Relaxed structures from a DFT study of Ta at the coincidence interface of Mo(110) with Si-terminated 3C-SiC(111)

They can include metastable forms and reference structures, such as a clean host or a free molecule. Learned potentials proposed many of the starting structures, and made any amorphous part.

A periodic cell (C40Mo69Si40Ta), relaxed in r2SCAN with the first 32 atoms held:
150
Lattice="-2.7286 7.7175 0 -10.9142 0 0 0.1092 -0.5503 23.1472" pbc="T T T"
Si -10.949 0.038 20.033
Si -5.492 0.038 20.033
Si -10.917 6.227 20.016
Si -5.46 6.227 20.016
Si -8.182 1.572 20.094
Si -2.725 1.572 20.094
Si -10.912 3.148 20.081
Si -5.455 3.148 20.081
Si -8.202 4.701 20.083
Si -2.745 4.701 20.083
C -7.278 0.025 20.551
C -1.821 0.025 20.551
C -10.006 4.699 20.576
C -4.549 4.699 20.576
C -12.711 6.24 20.667
C -7.254 6.24 20.667
C -10.028 1.592 20.796
C -4.571 1.592 20.796
C -7.26 3.145 20.77
C -1.803 3.145 20.77
Mo -10.318 -0.107 22.623
Mo -4.861 -0.107 22.623
Mo -8.581 2.448 22.64
Mo -3.124 2.448 22.64
Mo -12.339 5.031 22.587
Mo -6.882 5.031 22.587
Mo -7.63 -0.115 22.688
Mo -2.173 -0.115 22.688
Mo -11.343 2.441 22.689
Mo -5.886 2.441 22.689
Mo -9.587 5.02 22.696
Mo -4.13 5.02 22.696
Mo -9.609 1.709 1.721
Mo -6.872 1.724 1.684
Mo -4.152 1.709 1.721
Mo -1.416 1.725 1.685
Mo -10.552 4.275 1.673
Mo -7.819 4.294 1.713
Mo -5.095 4.274 1.674
Mo -2.361 4.294 1.712
Mo -11.46 6.845 1.716
Mo -6.003 6.845 1.716
Mo -8.7 6.863 1.725
Mo -3.243 6.862 1.725
Mo -10.543 0.424 3.928
Mo -7.812 0.42 3.949
Mo -5.087 0.425 3.926
Mo -2.352 0.418 3.946
Mo -11.448 2.995 3.93
Mo -8.714 2.998 3.916
Mo -5.994 2.997 3.927
Mo -3.257 2.997 3.92
Mo -12.345 5.562 3.93
Mo -9.627 5.579 3.943
Mo -6.888 5.563 3.93
Mo -4.168 5.578 3.943
Mo -9.646 1.717 6.149
Mo -6.903 1.719 6.149
Mo -4.186 1.725 6.137
Mo -1.444 1.717 6.141
Mo -10.518 4.271 6.144
Mo -5.057 4.276 6.144
Mo -8.717 6.846 6.144
Mo -3.251 6.848 6.148
Mo -11.462 6.861 6.146
Mo -5.998 6.862 6.145
Mo -7.812 4.27 6.151
Mo -2.35 4.274 6.155
Mo -10.619 0.403 8.427
Ta -5.165 0.387 8.444
Mo -7.941 0.461 8.389
Mo -2.416 0.473 8.36
Mo -11.402 2.978 8.41
Mo -8.733 2.998 8.418
Mo -5.957 3.006 8.402
Mo -3.275 3 8.417
Mo -12.291 5.475 8.393
Mo -6.825 5.468 8.389
Mo -9.576 5.601 8.406
Mo -4.104 5.62 8.411
Mo -7.13 -0.095 10.646
Mo -1.673 -0.092 10.637
Mo -9.959 1.623 10.63
Mo -7.347 3.165 10.631
Mo -1.878 3.191 10.626
Mo -10.195 4.604 10.612
Mo -4.743 4.608 10.609
Mo -12.916 6.278 10.636
Mo -7.467 6.261 10.643
Mo -4.469 1.653 10.663
Si -8.228 1.576 12.525
Si -2.764 1.58 12.531
Si -10.984 3.124 12.531
Si -5.529 3.125 12.534
Si -8.267 4.678 12.52
Si -2.81 4.681 12.518
Si -10.978 6.217 12.522
Si -5.524 6.219 12.523
Si -10.957 0.049 12.562
Si -5.495 0.053 12.562
C -10.048 1.59 13.143
C -4.587 1.592 13.15
C -7.331 3.129 13.146
C -1.871 3.133 13.147
C -10.066 4.667 13.148
C -4.609 4.67 13.146
C -7.32 0.042 13.16
C -1.862 0.042 13.161
C -12.782 6.216 13.162
C -7.325 6.215 13.166
Si -7.313 0.043 15.046
Si -1.857 0.042 15.049
Si -10.041 1.591 15.042
Si -4.583 1.591 15.043
Si -7.318 3.13 15.04
Si -1.861 3.132 15.04
Si -10.045 4.674 15.04
Si -4.588 4.674 15.04
Si -12.766 6.214 15.047
Si -7.309 6.214 15.049
C -9.123 0.051 15.64
C -3.666 0.051 15.642
C -6.399 1.588 15.648
C -0.942 1.588 15.648
C -9.129 3.133 15.649
C -11.853 4.667 15.643
C -6.396 4.666 15.642
C -9.121 6.215 15.646
C -3.663 6.215 15.646
C -3.671 3.134 15.65
Si -9.112 0.049 17.541
Si -3.655 0.049 17.541
Si -11.844 4.672 17.544
Si -6.387 4.671 17.543
Si -9.116 6.213 17.55
Si -3.659 6.213 17.55
Si -6.394 1.592 17.556
Si -0.937 1.592 17.556
Si -9.12 3.138 17.56
Si -3.663 3.138 17.561
C -10.915 0.05 18.143
C -5.458 0.05 18.144
C -10.935 6.217 18.115
C -5.478 6.217 18.115
C -8.212 1.603 18.174
C -2.755 1.603 18.175
C -10.936 3.122 18.171
C -5.478 3.122 18.171
C -8.185 4.672 18.163
C -2.727 4.672 18.164

A periodic cell (C40Mo69Si40Ta), relaxed in r2SCAN with the first 32 atoms held:
150
Lattice="-2.7286 7.7175 0 -10.9142 0 0 0.1092 -0.5503 23.1472" pbc="T T T"
Si -10.949 0.038 20.033
Si -5.492 0.038 20.033
Si -10.917 6.227 20.016
Si -5.46 6.227 20.016
Si -8.182 1.572 20.094
Si -2.725 1.572 20.094
Si -10.912 3.148 20.081
Si -5.455 3.148 20.081
Si -8.202 4.701 20.083
Si -2.745 4.701 20.083
C -7.278 0.025 20.551
C -1.821 0.025 20.551
C -10.006 4.699 20.576
C -4.549 4.699 20.576
C -12.711 6.24 20.667
C -7.254 6.24 20.667
C -10.028 1.592 20.796
C -4.571 1.592 20.796
C -7.26 3.145 20.77
C -1.803 3.145 20.77
Mo -10.318 -0.107 22.623
Mo -4.861 -0.107 22.623
Mo -8.581 2.448 22.64
Mo -3.124 2.448 22.64
Mo -12.339 5.031 22.587
Mo -6.882 5.031 22.587
Mo -7.63 -0.115 22.688
Mo -2.173 -0.115 22.688
Mo -11.343 2.441 22.689
Mo -5.886 2.441 22.689
Mo -9.587 5.02 22.696
Mo -4.13 5.02 22.696
Mo -9.604 1.709 1.721
Mo -6.869 1.724 1.685
Mo -4.148 1.708 1.721
Mo -1.412 1.724 1.683
Mo -10.548 4.275 1.673
Mo -7.815 4.294 1.713
Mo -5.091 4.275 1.674
Mo -2.359 4.292 1.713
Mo -11.458 6.843 1.712
Mo -5.999 6.843 1.716
Mo -8.697 6.863 1.724
Mo -3.239 6.863 1.722
Mo -10.536 0.422 3.926
Mo -5.077 0.423 3.926
Mo -2.345 0.418 3.947
Mo -11.441 2.995 3.928
Mo -8.709 2.998 3.917
Mo -5.985 2.995 3.926
Mo -3.247 2.996 3.915
Mo -12.339 5.564 3.93
Mo -9.618 5.579 3.943
Mo -6.883 5.563 3.928
Mo -4.161 5.574 3.944
Mo -7.803 0.422 3.951
Mo -6.896 1.702 6.132
Mo -1.433 1.713 6.137
Mo -10.51 4.274 6.145
Mo -5.047 4.282 6.135
Mo -8.705 6.844 6.146
Mo -11.449 6.856 6.141
Mo -5.983 6.86 6.133
Mo -9.643 1.719 6.151
Mo -4.184 1.719 6.151
Mo -7.797 4.269 6.162
Mo -2.336 4.272 6.154
Mo -3.244 6.851 6.152
Mo -10.604 0.399 8.426
Mo -5.113 0.356 8.415
Mo -7.901 0.451 8.36
Mo -2.423 0.468 8.36
Mo -11.398 2.976 8.417
Mo -8.734 2.989 8.414
Ta -5.941 2.955 8.444
Mo -3.225 2.996 8.411
Mo -12.275 5.485 8.394
Mo -6.823 5.511 8.391
Mo -9.564 5.607 8.407
Mo -4.099 5.613 8.409
Mo -7.12 -0.058 10.62
Mo -1.668 -0.086 10.629
Mo -9.963 1.633 10.63
Mo -4.485 1.617 10.625
Mo -1.884 3.199 10.641
Mo -10.22 4.625 10.606
Mo -4.728 4.612 10.618
Mo -12.914 6.275 10.64
Mo -7.377 3.232 10.669
Mo -7.484 6.254 10.657
Si -8.232 1.591 12.526
Si -2.774 1.588 12.523
Si -10.989 3.136 12.532
Si -5.534 3.133 12.531
Si -8.279 4.69 12.54
Si -2.812 4.692 12.525
Si -10.981 6.234 12.519
Si -5.529 6.227 12.52
Si -10.962 0.06 12.562
Si -5.506 0.063 12.562
C -10.052 1.601 13.143
C -4.594 1.601 13.144
C -1.877 3.14 13.147
C -4.614 4.678 13.148
C -7.325 0.056 13.16
C -1.87 0.052 13.158
C -7.334 3.141 13.157
C -10.076 4.681 13.153
C -12.785 6.229 13.165
C -7.332 6.228 13.167
Si -1.86 0.049 15.047
Si -7.317 0.05 15.048
Si -10.045 1.598 15.042
Si -4.587 1.598 15.042
Si -7.321 3.137 15.043
Si -1.865 3.136 15.039
Si -10.051 4.681 15.044
Si -4.591 4.68 15.04
Si -12.769 6.221 15.048
Si -7.312 6.221 15.05
C -9.126 0.058 15.642
C -3.669 0.057 15.642
C -6.402 1.594 15.65
C -0.946 1.594 15.647
C -3.674 3.14 15.65
C -11.858 4.672 15.644
C -6.399 4.673 15.644
C -9.124 6.222 15.647
C -3.666 6.221 15.645
C -9.132 3.14 15.651
Si -9.114 0.053 17.541
Si -3.657 0.053 17.541
Si -11.847 4.675 17.544
Si -6.388 4.675 17.544
Si -3.661 6.217 17.549
Si -6.395 1.595 17.557
Si -0.939 1.595 17.556
Si -9.123 3.141 17.561
Si -3.665 3.141 17.561
Si -9.118 6.217 17.55
C -10.916 0.053 18.143
C -5.459 0.053 18.144
C -10.937 6.22 18.115
C -5.479 6.221 18.115
C -8.214 1.606 18.175
C -2.757 1.606 18.175
C -10.938 3.125 18.172
C -5.48 3.125 18.172
C -8.186 4.675 18.164
C -2.73 4.675 18.164

A periodic cell (C40Mo69Si40Ta), relaxed in r2SCAN with the first 32 atoms held:
150
Lattice="-2.7286 7.7175 0 -10.9142 0 0 0.1092 -0.5503 23.1472" pbc="T T T"
Si -10.949 0.038 20.033
Si -5.492 0.038 20.033
Si -10.917 6.227 20.016
Si -5.46 6.227 20.016
Si -8.182 1.572 20.094
Si -2.725 1.572 20.094
Si -10.912 3.148 20.081
Si -5.455 3.148 20.081
Si -8.202 4.701 20.083
Si -2.745 4.701 20.083
C -7.278 0.025 20.551
C -1.821 0.025 20.551
C -10.006 4.699 20.576
C -4.549 4.699 20.576
C -12.711 6.24 20.667
C -7.254 6.24 20.667
C -10.028 1.592 20.796
C -4.571 1.592 20.796
C -7.26 3.145 20.77
C -1.803 3.145 20.77
Mo -10.318 -0.107 22.623
Mo -4.861 -0.107 22.623
Mo -8.581 2.448 22.64
Mo -3.124 2.448 22.64
Mo -12.339 5.031 22.587
Mo -6.882 5.031 22.587
Mo -7.63 -0.115 22.688
Mo -2.173 -0.115 22.688
Mo -11.343 2.441 22.689
Mo -5.886 2.441 22.689
Mo -9.587 5.02 22.696
Mo -4.13 5.02 22.696
Mo -9.61 1.709 1.721
Mo -6.873 1.725 1.684
Mo -4.154 1.71 1.721
Mo -1.416 1.725 1.684
Mo -10.554 4.275 1.673
Mo -7.82 4.294 1.712
Mo -5.096 4.276 1.673
Mo -2.362 4.294 1.714
Mo -11.462 6.846 1.714
Mo -6.005 6.847 1.716
Mo -8.702 6.863 1.723
Mo -3.243 6.862 1.726
Mo -10.546 0.424 3.928
Mo -7.813 0.419 3.947
Mo -5.09 0.428 3.929
Mo -2.355 0.42 3.946
Mo -11.449 2.994 3.931
Mo -8.717 2.999 3.915
Mo -5.996 2.997 3.928
Mo -3.259 2.999 3.914
Mo -12.348 5.562 3.934
Mo -9.629 5.58 3.942
Mo -6.892 5.566 3.929
Mo -4.173 5.58 3.941
Mo -9.647 1.714 6.149
Mo -6.916 1.713 6.141
Mo -4.194 1.706 6.14
Mo -1.452 1.715 6.148
Mo -10.516 4.269 6.148
Mo -5.065 4.271 6.143
Mo -2.356 4.282 6.147
Mo -11.459 6.863 6.143
Mo -6.009 6.859 6.138
Mo -3.259 6.853 6.148
Mo -7.819 4.274 6.151
Mo -8.72 6.848 6.152
Mo -10.61 0.404 8.423
Mo -5.165 0.402 8.425
Mo -2.451 0.429 8.373
Mo -7.92 0.455 8.379
Mo -11.395 2.978 8.408
Mo -8.729 2.995 8.423
Mo -5.998 2.966 8.4
Ta -3.289 3.008 8.437
Mo -12.289 5.483 8.388
Mo -6.847 5.471 8.385
Mo -9.57 5.618 8.411
Mo -4.134 5.647 8.405
Mo -7.119 -0.08 10.639
Mo -1.646 -0.063 10.647
Mo -9.93 1.618 10.629
Mo -4.502 1.62 10.638
Mo -7.339 3.199 10.641
Mo -10.18 4.613 10.613
Mo -4.735 4.616 10.609
Mo -12.905 6.279 10.633
Mo -7.443 6.286 10.63
Mo -1.831 3.178 10.665
Si -8.214 1.585 12.527
Si -2.759 1.586 12.527
Si -10.97 3.127 12.534
Si -5.517 3.131 12.531
Si -8.255 4.689 12.522
Si -2.798 4.684 12.52
Si -10.97 6.223 12.521
Si -5.51 6.225 12.517
Si -10.94 0.054 12.565
Si -5.488 0.056 12.562
C -10.032 1.595 13.147
C -4.579 1.596 13.146
C -7.319 3.138 13.148
C -10.055 4.674 13.148
C -4.598 4.674 13.146
C -7.309 0.047 13.158
C -1.851 0.048 13.158
C -1.861 3.136 13.155
C -12.771 6.22 13.167
C -7.313 6.224 13.164
Si -7.306 0.046 15.047
Si -1.849 0.046 15.046
Si -10.032 1.595 15.044
Si -4.576 1.595 15.043
Si -7.31 3.135 15.04
Si -1.853 3.134 15.042
Si -10.037 4.678 15.041
Si -4.58 4.678 15.039
Si -12.758 6.217 15.05
Si -7.301 6.219 15.048
C -9.116 0.054 15.642
C -3.658 0.055 15.641
C -6.392 1.592 15.648
C -0.934 1.591 15.649
C -11.845 4.67 15.644
C -6.389 4.67 15.642
C -9.113 6.219 15.645
C -3.656 6.218 15.646
C -9.121 3.137 15.65
C -3.664 3.138 15.651
Si -9.108 0.051 17.542
Si -3.651 0.051 17.541
Si -11.84 4.673 17.544
Si -6.383 4.674 17.543
Si -9.112 6.216 17.55
Si -3.655 6.215 17.55
Si -6.39 1.594 17.556
Si -0.932 1.594 17.556
Si -9.116 3.14 17.561
Si -3.659 3.14 17.561
C -10.911 0.052 18.144
C -5.454 0.052 18.143
C -10.931 6.219 18.115
C -5.474 6.219 18.115
C -8.209 1.605 18.175
C -2.752 1.605 18.175
C -10.932 3.124 18.172
C -5.475 3.124 18.171
C -8.181 4.674 18.164
C -2.724 4.674 18.164

A periodic cell (C40Mo69Si40Ta), relaxed in r2SCAN with the first 32 atoms held:
150
Lattice="-2.7286 7.7175 0 -10.9142 0 0 0.1092 -0.5503 23.1472" pbc="T T T"
Si -10.949 0.038 20.033
Si -5.492 0.038 20.033
Si -10.917 6.227 20.016
Si -5.46 6.227 20.016
Si -8.182 1.572 20.094
Si -2.725 1.572 20.094
Si -10.912 3.148 20.081
Si -5.455 3.148 20.081
Si -8.202 4.701 20.083
Si -2.745 4.701 20.083
C -7.278 0.025 20.551
C -1.821 0.025 20.551
C -10.006 4.699 20.576
C -4.549 4.699 20.576
C -12.711 6.24 20.667
C -7.254 6.24 20.667
C -10.028 1.592 20.796
C -4.571 1.592 20.796
C -7.26 3.145 20.77
C -1.803 3.145 20.77
Mo -10.318 -0.107 22.623
Mo -4.861 -0.107 22.623
Mo -8.581 2.448 22.64
Mo -3.124 2.448 22.64
Mo -12.339 5.031 22.587
Mo -6.882 5.031 22.587
Mo -7.63 -0.115 22.688
Mo -2.173 -0.115 22.688
Mo -11.343 2.441 22.689
Mo -5.886 2.441 22.689
Mo -9.587 5.02 22.696
Mo -4.13 5.02 22.696
Mo -9.604 1.709 1.719
Mo -6.868 1.726 1.685
Mo -4.147 1.708 1.722
Mo -1.41 1.726 1.683
Mo -10.546 4.276 1.674
Mo -7.813 4.295 1.713
Mo -5.089 4.275 1.673
Mo -2.356 4.294 1.712
Mo -11.456 6.846 1.715
Mo -5.998 6.846 1.717
Mo -8.695 6.864 1.725
Mo -3.238 6.863 1.725
Mo -10.534 0.427 3.927
Mo -7.8 0.422 3.948
Mo -5.078 0.427 3.928
Mo -11.437 2.996 3.928
Mo -8.703 3.002 3.92
Mo -5.979 2.995 3.927
Mo -3.246 2.998 3.917
Mo -12.334 5.565 3.931
Mo -9.616 5.581 3.94
Mo -6.877 5.565 3.927
Mo -4.155 5.577 3.941
Mo -2.344 0.418 3.951
Mo -6.892 1.714 6.141
Mo -4.173 1.72 6.146
Mo -1.43 1.721 6.143
Mo -10.503 4.275 6.146
Mo -7.801 4.265 6.145
Mo -5.046 4.273 6.15
Mo -11.445 6.861 6.139
Mo -5.976 6.865 6.131
Mo -9.634 1.718 6.151
Mo -2.333 4.27 6.152
Mo -8.696 6.852 6.156
Mo -3.237 6.853 6.15
Mo -10.595 0.405 8.425
Mo -5.133 0.406 8.425
Mo -7.896 0.46 8.365
Mo -2.427 0.475 8.366
Mo -5.932 2.935 8.415
Mo -11.393 2.978 8.411
Mo -8.716 2.993 8.418
Mo -3.249 3 8.417
Mo -12.262 5.487 8.393
Ta -6.788 5.48 8.418
Mo -9.56 5.621 8.412
Mo -4.053 5.604 8.41
Mo -7.142 -0.064 10.629
Mo -1.681 -0.094 10.623
Mo -9.956 1.632 10.628
Mo -4.496 1.638 10.636
Mo -7.341 3.207 10.627
Mo -1.884 3.193 10.634
Mo -10.212 4.617 10.611
Mo -4.728 4.618 10.611
Mo -12.919 6.277 10.642
Mo -7.514 6.307 10.717
Si -8.235 1.594 12.522
Si -2.776 1.587 12.524
Si -10.993 3.134 12.531
Si -5.535 3.136 12.53
Si -8.279 4.684 12.531
Si -2.817 4.691 12.52
Si -10.984 6.231 12.52
Si -5.53 6.231 12.521
Si -10.967 0.062 12.559
Si -5.515 0.072 12.579
C -10.055 1.601 13.142
C -4.596 1.606 13.149
C -7.337 3.141 13.149
C -1.881 3.139 13.145
C -4.617 4.681 13.146
C -7.333 0.058 13.166
C -1.871 0.053 13.161
C -10.078 4.677 13.15
C -12.789 6.228 13.162
C -7.335 6.228 13.166
Si -1.862 0.05 15.048
Si -10.046 1.598 15.041
Si -4.589 1.6 15.045
Si -7.323 3.138 15.041
Si -1.867 3.137 15.038
Si -10.052 4.681 15.041
Si -4.593 4.682 15.039
Si -12.771 6.222 15.046
Si -7.314 6.221 15.046
Si -7.321 0.051 15.051
C -9.13 0.058 15.642
C -3.671 0.058 15.641
C -6.404 1.595 15.65
C -0.947 1.595 15.647
C -9.133 3.14 15.65
C -11.859 4.673 15.642
C -6.401 4.673 15.642
C -9.126 6.222 15.645
C -3.668 6.222 15.645
C -3.676 3.142 15.65
Si -9.116 0.053 17.542
Si -3.658 0.053 17.541
Si -11.847 4.675 17.543
Si -6.39 4.676 17.543
Si -9.119 6.217 17.549
Si -3.662 6.217 17.549
Si -6.396 1.596 17.557
Si -0.94 1.596 17.556
Si -9.123 3.142 17.56
Si -3.666 3.142 17.561
C -10.918 0.054 18.144
C -5.46 0.054 18.144
C -10.938 6.221 18.114
C -5.48 6.221 18.114
C -8.215 1.606 18.175
C -2.758 1.607 18.174
C -10.938 3.126 18.171
C -5.481 3.126 18.172
C -8.187 4.675 18.163
C -2.73 4.676 18.164

A periodic cell (C40Mo69Si40Ta), relaxed in r2SCAN with the first 32 atoms held:
150
Lattice="-2.7286 7.7175 0 -10.9142 0 0 0.1092 -0.5503 23.1472" pbc="T T T"
Si -10.949 0.038 20.033
Si -5.492 0.038 20.033
Si -10.917 6.227 20.016
Si -5.46 6.227 20.016
Si -8.182 1.572 20.094
Si -2.725 1.572 20.094
Si -10.912 3.148 20.081
Si -5.455 3.148 20.081
Si -8.202 4.701 20.083
Si -2.745 4.701 20.083
C -7.278 0.025 20.551
C -1.821 0.025 20.551
C -10.006 4.699 20.576
C -4.549 4.699 20.576
C -12.711 6.24 20.667
C -7.254 6.24 20.667
C -10.028 1.592 20.796
C -4.571 1.592 20.796
C -7.26 3.145 20.77
C -1.803 3.145 20.77
Mo -10.318 -0.107 22.623
Mo -4.861 -0.107 22.623
Mo -8.581 2.448 22.64
Mo -3.124 2.448 22.64
Mo -12.339 5.031 22.587
Mo -6.882 5.031 22.587
Mo -7.63 -0.115 22.688
Mo -2.173 -0.115 22.688
Mo -11.343 2.441 22.689
Mo -5.886 2.441 22.689
Mo -9.587 5.02 22.696
Mo -4.13 5.02 22.696
Mo -9.611 1.714 1.722
Mo -6.873 1.731 1.683
Mo -4.152 1.716 1.72
Mo -1.416 1.731 1.685
Mo -10.552 4.282 1.672
Mo -7.819 4.3 1.711
Mo -5.096 4.283 1.674
Mo -2.361 4.299 1.714
Mo -11.46 6.851 1.715
Mo -8.7 6.87 1.726
Mo -6.003 6.852 1.717
Mo -3.243 6.869 1.725
Mo -10.542 0.436 3.927
Mo -7.812 0.433 3.948
Mo -5.09 0.438 3.925
Mo -2.354 0.432 3.945
Mo -11.45 3.004 3.933
Mo -8.716 3.012 3.915
Mo -5.992 3.009 3.929
Mo -3.261 3.013 3.915
Mo -12.346 5.575 3.931
Mo -9.625 5.59 3.942
Mo -6.888 5.58 3.933
Mo -4.166 5.592 3.941
Mo -6.912 1.736 6.138
Mo -1.445 1.742 6.135
Mo -10.514 4.291 6.146
Mo -5.065 4.291 6.138
Mo -2.352 4.294 6.149
Mo -11.453 6.876 6.141
Mo -6.007 6.873 6.134
Mo -9.645 1.733 6.15
Mo -4.185 1.733 6.153
Mo -7.815 4.287 6.153
Mo -8.721 6.866 6.151
Mo -3.263 6.87 6.16
Mo -10.604 0.419 8.424
Mo -5.202 0.436 8.422
Mo -7.915 0.483 8.384
Ta -2.48 0.507 8.427
Mo -11.406 3.002 8.407
Mo -8.728 3.018 8.415
Mo -5.965 2.996 8.402
Mo -3.293 3.069 8.409
Mo -12.283 5.507 8.379
Mo -6.836 5.496 8.385
Mo -9.569 5.633 8.412
Mo -4.112 5.631 8.412
Mo -7.117 -0.088 10.649
Mo -9.93 1.614 10.627
Mo -4.499 1.619 10.628
Mo -1.88 3.131 10.621
Mo -7.338 3.18 10.63
Mo -10.194 4.598 10.606
Mo -4.728 4.599 10.62
Mo -12.892 6.268 10.629
Mo -7.43 6.289 10.624
Mo -1.609 -0.117 10.729
Si -8.213 1.575 12.525
Si -2.758 1.568 12.527
Si -10.974 3.113 12.524
Si -5.515 3.114 12.529
Si -8.254 4.677 12.514
Si -2.796 4.671 12.513
Si -10.966 6.208 12.524
Si -5.513 6.202 12.534
Si -10.924 0.041 12.585
Si -5.485 0.042 12.563
C -4.577 1.582 13.145
C -7.316 3.126 13.144
C -1.86 3.122 13.144
C -10.053 4.659 13.143
C -4.595 4.656 13.149
C -7.308 0.036 13.156
C -1.849 0.034 13.163
C -10.027 1.587 13.151
C -12.763 6.202 13.171
C -7.315 6.208 13.168
Si -7.306 0.038 15.045
Si -1.848 0.037 15.046
Si -10.031 1.588 15.046
Si -4.575 1.586 15.042
Si -7.309 3.126 15.038
Si -1.852 3.124 15.038
Si -10.036 4.667 15.038
Si -4.578 4.667 15.04
Si -12.756 6.206 15.053
Si -7.301 6.209 15.051
C -9.115 0.046 15.642
C -3.658 0.046 15.641
C -6.392 1.583 15.646
C -0.934 1.583 15.648
C -11.844 4.659 15.644
C -6.388 4.661 15.642
C -9.114 6.21 15.645
C -3.655 6.209 15.646
C -9.119 3.13 15.651
C -3.663 3.128 15.65
Si -9.107 0.046 17.542
Si -3.65 0.046 17.541
Si -11.839 4.667 17.544
Si -6.382 4.668 17.544
Si -9.112 6.211 17.549
Si -3.655 6.21 17.55
Si -6.389 1.589 17.555
Si -0.932 1.589 17.556
Si -9.115 3.136 17.561
Si -3.658 3.135 17.561
C -10.911 0.048 18.143
C -5.454 0.048 18.143
C -10.931 6.214 18.115
C -5.474 6.215 18.115
C -8.208 1.601 18.174
C -2.751 1.6 18.175
C -10.931 3.119 18.172
C -5.474 3.119 18.171
C -8.181 4.67 18.164
C -2.723 4.669 18.164

A periodic cell (C40Mo70Si40Ta), relaxed in r2SCAN with the first 32 atoms held:
151
Lattice="-2.7286 7.7175 0 -10.9142 0 0 0.1092 -0.5503 23.1472" pbc="T T T"
Si -10.949 0.038 20.033
Si -5.492 0.038 20.033
Si -10.917 6.227 20.016
Si -5.46 6.227 20.016
Si -8.182 1.572 20.094
Si -2.725 1.572 20.094
Si -10.912 3.148 20.081
Si -5.455 3.148 20.081
Si -8.202 4.701 20.083
Si -2.745 4.701 20.083
C -7.278 0.025 20.551
C -1.821 0.025 20.551
C -10.006 4.699 20.576
C -4.549 4.699 20.576
C -12.711 6.24 20.667
C -7.254 6.24 20.667
C -10.028 1.592 20.796
C -4.571 1.592 20.796
C -7.26 3.145 20.77
C -1.803 3.145 20.77
Mo -10.318 -0.107 22.623
Mo -4.861 -0.107 22.623
Mo -8.581 2.448 22.64
Mo -3.124 2.448 22.64
Mo -12.339 5.031 22.587
Mo -6.882 5.031 22.587
Mo -7.63 -0.115 22.688
Mo -2.173 -0.115 22.688
Mo -11.343 2.441 22.689
Mo -5.886 2.441 22.689
Mo -9.587 5.02 22.696
Mo -4.13 5.02 22.696
Mo -9.621 1.718 1.698
Mo -6.881 1.735 1.662
Mo -4.16 1.718 1.701
Mo -1.425 1.735 1.666
Mo -10.564 4.286 1.654
Mo -7.826 4.301 1.685
Mo -5.102 4.286 1.655
Mo -2.371 4.302 1.69
Mo -11.474 6.855 1.692
Mo -8.709 6.876 1.697
Mo -6.013 6.854 1.691
Mo -3.252 6.875 1.704
Mo -10.564 0.444 3.891
Mo -7.831 0.437 3.898
Mo -2.366 0.44 3.912
Mo -5.1 0.451 3.882
Mo -11.472 3.013 3.892
Mo -8.739 3.014 3.873
Mo -6.003 3.015 3.883
Mo -3.275 3.022 3.884
Mo -12.37 5.589 3.895
Mo -9.648 5.597 3.887
Mo -6.909 5.588 3.877
Mo -4.186 5.601 3.903
Mo -9.67 1.728 6.101
Mo -6.934 1.737 6.077
Mo -4.207 1.747 6.102
Mo -1.476 1.743 6.1
Mo -10.564 4.301 6.072
Mo -7.845 4.3 6.068
Mo -5.09 4.314 6.095
Mo -2.391 4.307 6.108
Mo -11.485 6.888 6.083
Mo -8.758 6.885 6.088
Mo -6.017 6.907 6.08
Mo -3.29 6.882 6.114
Mo -8.799 3.014 8.23
Mo -6.893 5.615 8.185
Mo -7.913 0.478 8.335
Mo -5.187 0.498 8.331
Mo -11.463 3.001 8.322
Mo -3.323 3.042 8.341
Mo -5.994 3.083 8.253
Mo -12.369 5.532 8.318
Mo -9.661 5.623 8.262
Mo -10.625 0.402 8.351
Mo -2.472 0.502 8.367
Mo -4.168 5.669 8.41
Mo -7.853 4.372 10.212
Mo -6.945 2.057 10.387
Mo -10.476 4.528 10.481
Mo -6.898 6.711 10.496
Ta -9.862 1.617 10.576
Mo -4.356 1.691 10.573
Mo -1.901 3.093 10.611
Mo -4.706 4.52 10.587
Mo -12.948 6.244 10.613
Mo -9.735 7.196 10.575
Mo -1.599 0.001 10.659
Si -2.78 4.633 12.523
Si -10.894 0.015 12.599
Si -5.44 0.016 12.581
Si -2.723 1.549 12.588
Si -8.131 1.57 12.6
Si -10.947 3.11 12.577
Si -5.541 3.088 12.556
Si -8.202 4.666 12.607
Si -10.958 6.144 12.58
Si -5.467 6.204 12.582
C -9.982 1.563 13.15
C -7.273 -0.016 13.171
C -1.794 0.02 13.204
C -4.553 1.572 13.184
C -1.834 3.1 13.189
C -10.024 4.634 13.223
C -4.577 4.636 13.155
C -12.753 6.17 13.19
C -7.268 6.209 13.24
C -7.292 3.116 13.276
Si -7.273 0.001 15.07
Si -1.817 0.03 15.082
Si -10.002 1.574 15.061
Si -4.555 1.574 15.075
Si -7.284 3.109 15.121
Si -1.835 3.115 15.072
Si -10.018 4.645 15.094
Si -4.564 4.653 15.057
Si -12.743 6.188 15.073
Si -7.268 6.206 15.101
C -9.093 0.027 15.651
C -3.627 0.044 15.679
C -6.369 1.552 15.686
C -0.906 1.576 15.67
C -9.104 3.109 15.699
C -3.647 3.12 15.673
C -11.832 4.648 15.677
C -6.36 4.653 15.689
C -9.087 6.189 15.685
C -3.638 6.195 15.666
Si -9.095 0.037 17.55
Si -3.634 0.043 17.563
Si -6.375 1.571 17.577
Si -0.917 1.584 17.57
Si -9.107 3.123 17.587
Si -3.649 3.129 17.576
Si -11.832 4.661 17.564
Si -6.365 4.663 17.569
Si -9.098 6.2 17.573
Si -3.643 6.202 17.563
C -10.921 6.208 18.126
C -5.46 6.211 18.131
C -10.899 0.041 18.15
C -5.439 0.037 18.161
C -8.198 1.589 18.188
C -2.738 1.598 18.186
C -10.924 3.114 18.188
C -5.464 3.109 18.185
C -8.169 4.66 18.181
C -2.716 4.664 18.177
